Sc<sub>3</sub>PdGa<sub>2</sub>AlGe<sub>2</sub> (Amm2, No. 38) by r2SCAN -> mean Bader atomic volume of scandium 11.7 Å³, mean Bader atomic volume of palladium 24.5 Å³, mean Bader atomic volume of gallium 17.7 Å³, mean Bader atomic volume of aluminum 9.2 Å³, mean Bader atomic volume of germanium 26.2 Å³